Compound  System  Theory  Remark  Result
OH-covered β-Ga2O3(010) (terminal hydroxyl density 5.8 nm⁻², bridging hydroxyl density 5.8 nm⁻²)  C atom (bonded to 3 H and O) of intact adsorbed MeOH, adsorption density 0.73 nm⁻²  r²SCAN ΔSCF on r²SCAN+rVV10 geometries  its lab check passed, but had no case like this  C 1s binding energy (referenced to the vacuum level of the adsorbate-free surface, calibrated to one measured line) 291.93 eV
α-cristobalite SiO2(101) with 4.9 single silanols per nm²  C atom (in C2H6NSb; bonded to 3 H and N; one of 2 alike) of the adsorbed product of the step O-Sb(NMe2)2* + H → O-Sb(NMe2)* + HNMe2 (earlier: Sb(NMe2)3 binds at O-H and loses NMe2 as HNMe2), coverage 0.61 per nm²  HSE06 ΔSCF on r²SCAN+rVV10 geometries  its lab check passed, but had no case like this; the product may have lower forms; less sure, as electrons probably drifted into a level that the hole pulls down  C 1s binding energy (referenced to the vacuum level of the adsorbate-free surface, calibrated to one measured line) 290.88 eV
clean α-Al2O3(0001) surface  C atom (bonded to 3 H and B, and to Al of the surface) of intact adsorbed BMe3, adsorption density 0.73 nm⁻²  HSE06 ΔSCF on r²SCAN+rVV10 geometries  its lab check passed, but had no case like this  C 1s binding energy (referenced to the vacuum level of the adsorbate-free surface, calibrated to one measured line) 289.73 eV
clean TiN(100)  C atom (in C9H24N3Zr; bonded to 2 H, N and C; C-N 1.47 Å, C-C 1.52 Å) of the adsorbed product of the step Zr(NEtMe)4 → Zr(NEtMe)3* + NEtMe*, adsorption density 0.86 nm⁻²  r²SCAN ΔSCF on r²SCAN+rVV10 geometries  its lab check passed, but had no case like this; the product may have lower forms; the hole is probably overscreened in this small cell  BE(C 1s) relative to the Fermi edge with single-line experimental calibration 286.88 eV
Cl-terminated Si(100)-(2×1) (one Cl per dimer atom)  C atom (in C4H11N; bonded to 3 H and C; one of 3 alike) of reacted tBuNH2 (bonded to the surface, from which Cl came loose), adsorption density 0.85 nm⁻²  HSE06 ΔSCF on r²SCAN+rVV10 geometries  other products may be lower  C 1s binding energy (referenced to the vacuum level of the adsorbate-free surface, calibrated to one measured line) 290.37 eV
fluorinated (-111) surface of monoclinic HfO2 with 18.3 F atoms per nm²  C atom (bonded to 3 H and N; one of 2 alike) of intact adsorbed HNMe2, adsorption density 0.76 nm⁻²  PBEsol ΔSCF on r²SCAN+rVV10 geometries  its lab check passed, but had no case like this; the surface is metastable, as it has a lower form; a bond of the surface opens  C 1s binding energy (referenced to the vacuum level of the adsorbate-free surface, calibrated to one measured line) 291.55 eV
clean (111) surface of iridium  C atom (in C10H9Co2O4; bonded to C, and to 3 Ir of the surface) of reacted dicobalt hexacarbonyl tert-butylacetylene (split into C10H9Co2O4 (on Ir), 2 × CO (on Ir) and H (on Ir)), adsorption density 0.63 nm⁻²  r²SCAN ΔSCF on r²SCAN+rVV10 geometries  its lab check passed, but had no case like this; other products may be lower  BE(C 1s) relative to the Fermi edge with single-line experimental calibration 284.11 eV
bare (10-10)-oriented β-Si3N4 surface  C atom (bonded to 3 H and N; one of 2 alike) of intact adsorbed HNMe2, adsorption density 0.76 nm⁻²  PBEsol ΔSCF on r²SCAN+rVV10 geometries  its lab check passed, but had no case like this; a bond of the surface opens  C 1s binding energy (referenced to the vacuum level of the adsorbate-free surface, calibrated to one measured line) 292.68 eV
fluorinated anatase TiO2 (101) with 5.2 terminal F per nm² plus 5.2 bridging F per nm²  C atom (bonded to H and 2 C; one of 3 alike) of intact adsorbed pyridine, adsorption density 0.86 nm⁻²  PBEsol ΔSCF on r²SCAN+rVV10 geometries  its lab check passed, but had no case like this  C 1s binding energy (referenced to the vacuum level of the adsorbate-free surface, calibrated to one measured line) 291.50 eV
pristine p(2×2)-reconstructed Ge(100) with buckled dimers  C atom (bonded to 3 H and C; one of 3 alike) of intact adsorbed GaEt3, adsorption density 0.78 nm⁻²  HSE06 ΔSCF on r²SCAN+rVV10 geometries  its lab check passed, but had no case like this; at best metastable, as a reacted form is lower  C 1s binding energy (referenced to the vacuum level of the adsorbate-free surface, calibrated to one measured line) 288.88 eV
pristine NiSi(010) in the Pnma setting with b as the smallest lattice parameter  C atom (bonded to 3 H and C; one of 4 alike) of intact adsorbed Si(OEt)4, adsorption density 0.44 nm⁻²  RPBE ΔSCF on r²SCAN+rVV10 geometries  its lab check passed, but had no case like this; the thin slab distorts; the surface is metastable, as it has a lower form  BE(C 1s) relative to the Fermi edge with single-line experimental calibration 285.56 eV
bare W(110)  C atom (in C2H5N; bonded to 2 H and N, and to 2 W of the surface) of the adsorbed product of the step NMe2* → MeN=CH2* + H* (earlier: NMe2 is adsorbed alone), coverage 0.88 per nm²  r²SCAN ΔSCF on r²SCAN+rVV10 geometries  its lab check passed, but had no case like this; the product may have lower forms  BE(C 1s) relative to the Fermi edge with single-line experimental calibration 285.10 eV
clean (111) surface of platinum  C atom (in CH3; bonded to 3 H, and to Pt of the surface) of reacted SiMe3(NHSiMe3) (split into C5H16NSi2 (on Pt) and CH3 (on Pt)), adsorption density 0.94 nm⁻²  RPBE ΔSCF on r²SCAN+rVV10 geometries  its lab check passed, but had no case like this; other products may be lower  BE(C 1s) relative to the Fermi edge with single-line experimental calibration 283.30 eV
clean InAs(110)  C atom (in CH3; bonded to 3 H, and to In of the surface) of the adsorbed product of the step InMe3 → InMe2* + Me*, adsorption density 0.64 nm⁻²  r²SCAN ΔSCF on r²SCAN+rVV10 geometries  its lab check passed, but had no case like this; the product may have lower forms  C 1s binding energy (referenced to the vacuum level of the adsorbate-free surface, calibrated to one measured line) 287.77 eV
hydroxylated (001) face of monoclinic-phase ZrO2 bearing 7.5 bridging OH groups per square nanometer  C atom (in C6H16HfN2; bonded to 3 H and C; C-C 1.53 Å) of the adsorbed product of the step O-H* + O-Hf(NEtMe)3* → (O)2Hf(NEtMe)2* + HNEtMe (earlier: Hf(NEtMe)4 binds at O-H and loses NEtMe as HNEtMe), adsorption density 0.93 nm⁻²  r²SCAN ΔSCF on r²SCAN+rVV10 geometries  its lab check passed, but had no case like this; the product may have lower forms  C 1s binding energy (referenced to the vacuum level of the adsorbate-free surface, calibrated to one measured line) 289.39 eV
uncovered (100) face of Si0.5Ge0.5, reconstructed into asymmetric dimers with primitive (2×2) periodicity  C atom (in C2H5; bonded to 3 H and C) of reacted GaEt3 (split into C4H10Ga (on Ge) and C2H5 (on Si)), adsorption density 0.82 nm⁻²  PBEsol ΔSCF on r²SCAN+rVV10 geometries  its lab check passed, but had no case like this; one random arrangement of the alloy; other products may be lower  C 1s binding energy (referenced to the vacuum level of the adsorbate-free surface, calibrated to one measured line) 289.33 eV
clean (0001) surface of cobalt  C atom (bonded to 3 H and Al) of intact adsorbed AlMe2Cl, adsorption density 1.19 nm⁻²  r²SCAN ΔSCF on r²SCAN+rVV10 geometries  its lab check passed, but had no case like this; partly dissociated, with a bond stretched by over 18%; at best metastable, as a reacted form is lower; the hole is probably overscreened in this small cell  BE(C 1s) relative to the Fermi edge with single-line experimental calibration 283.53 eV
hydroxylated wurtzite ZnO(0001) with a bridging OH density of 5.6 × 10¹⁴ cm⁻²  C atom (in C2H5; bonded to 3 H and C) of reacted GaEt3 (split into C4H10Ga (on O) and C2H5 (on Zn)), adsorption density 0.92 nm⁻²  r²SCAN ΔSCF on r²SCAN+rVV10 geometries  its lab check passed, but had no case like this; the slab has an unscreened polarization field; the slab's own field lowers the top's lines by roughly 0.2 eV against the substrate's; other products may be lower  C 1s binding energy (referenced to the vacuum level of the adsorbate-free surface, calibrated to one measured line) 287.56 eV
Ru(0001) with 1 ML of H in fcc sites  C atom (in a molecule with no bond to the surface; bonded to 2 C and S) of intact adsorbed PhSH, adsorption density 0.99 nm⁻²  RPBE ΔSCF on r²SCAN+rVV10 geometries  its lab check passed, but had no case like this; a charge-transfer final state, so the main line may lie higher  BE(C 1s) relative to the Fermi edge with single-line experimental calibration 285.02 eV
clean Cu2O(111)  C atom (in C2H5; bonded to 2 H and C, and to O of the surface) of reacted AlEt3 (split into C4H10Al (on Cu and O) and C2H5O (with O from the slab, with no bond to the surface)), adsorption density 0.81 nm⁻²  PBEsol ΔSCF on r²SCAN+rVV10 geometries  its lab check passed, but had no case like this; another termination may be more stable; the surface is metastable, as it has a lower form; other products may be lower; less sure, as electrons probably drifted into a level that the hole pulls down  C 1s binding energy (referenced to the vacuum level of the adsorbate-free surface, calibrated to one measured line) 291.70 eV
clean (110) surface of molybdenum  C atom (bonded to 3 H and Zn, and to Mo of the surface) of intact adsorbed ZnMe2, adsorption density 0.89 nm⁻²  r²SCAN ΔSCF on r²SCAN+rVV10 geometries  its lab check passed, but had no case like this; at best metastable, as a reacted form is lower  BE(C 1s) relative to the Fermi edge with single-line experimental calibration 283.25 eV
clean (111) surface of copper  C atom (in C3NiO3; bonded to O and Ni; one of 3 alike) of the adsorbed product of the step Ni(CO)4 → Ni(CO)3* + CO*, adsorption density 1.14 nm⁻²  RPBE ΔSCF on r²SCAN+rVV10 geometries  its lab check passed, but had no case like this; the product may have lower forms  BE(C 1s) relative to the Fermi edge with single-line experimental calibration 285.95 eV
4H-SiC(0001) with each outermost Si capped by one OH  C atom (bonded to 3 H and N; one of 8 alike) of intact adsorbed Zr(NMe2)4, adsorption density 1.02 nm⁻²  r²SCAN ΔSCF on r²SCAN+rVV10 geometries  its lab check passed, but had no case like this; an idealized termination; at best metastable, as a reacted form is lower  C 1s binding energy (referenced to the vacuum level of the adsorbate-free surface, calibrated to one measured line) 290.28 eV; C 1s relative binding energy (substrate line set to zero) 2.63 eV; ΔBE_initial(C 1s) vs. substrate peak 0.87 eV; C 1s final-state shift vs. the substrate line 1.76 eV
amorphous InGaZnO4 with 6.9 OH per nm²  C atom (bonded to 2 H, N and C; C-N 1.50 Å, C-C 1.52 Å; one of 2 alike) of intact adsorbed SiH2(NEt2)2, coverage 0.43 per nm²  HSE06 ΔSCF on r²SCAN+rVV10 geometries  its lab check passed, but had no case like this; one small patch, and a learned potential made the glass; the surface is metastable, as it has a lower form; at best metastable, as a reacted form is lower; a bond of the surface opens  C 1s binding energy (referenced to the vacuum level of the adsorbate-free surface, calibrated to one measured line) 290.38 eV